BEEF-vdW run on Al2CuNiPt2Ti2 [P-4m2], Cu-site Ga, 1 out of 4 finished: density of states within about 0.4 eV of the Fermi level = 0.601 states/eV per atom